Computed values

Ta_4 on clean Si(100)-p(2×2) with buckled dimers by r2SCAN+rVV10 (remark: this method missed its lab check; reactions weren't searched for, so a lower one may exist) -> energy of the surface-bond-breaking configuration relative to the lowest-energy intact configuration 0.61 eV